Simulation summary

Q: What does OFR2 give for TiPdGe [P-6m2] (remark: doubtful: it includes the strain energy of another functional's geometry)?
A: The ΔE (vs. Pnma phase) is 78.13 meV atom⁻¹.

Q: What does PBEsol+SOC give for ScTi2Fe3 [P4/mmm]?
A: The density of electronic states g(E) within roughly 0.2 eV on either side of the Fermi level is 0.733 states/eV per atom.

Q: What does DFT (PBEsol) give for ordered In0.4Ga0.6P0.8Sb0.2 [R3m] (-3% uniaxial strain along [11-20])?
A: The total energy per atom referenced to zero strain is 6.247 meV atom⁻¹ and the tension-positive uniaxial stress is -2.955 GPa.

Q: What does PET-OMat-S (machine-learned potential) give for MgCd3Ti4Bi4 [Amm2]?
A: The V/N is 24 Å³/atom.